1. Mg at the (11-23)[1-100] symmetric tilt grain boundary of hcp Ru, Ru substitutional site, 3.1 Å off the boundary plane, 1 solute/0.83 nm²: DFT-r2SCAN (remark: this method missed its lab check) E_seg relative to a substitutional site in bulk Ru (negative if bound) -0.29 eV
2. F at the Ru(0001)/bcc Ta(110) coincidence interface, on the Ru site 0.4 Å from the interface, 1 solute atom per 0.76 nm², 6:5 surface cell match, 19.5° rotation, Ta strained by 0.2% and -1.8%: DFT-r2SCAN (remark: not checked against measurements; an idealized interface, with no sites tried inside the Ta; the solute relaxes over 1 Å off that site) E_seg relative to a substitutional site in bulk Ru (negative if bound) -2.09 eV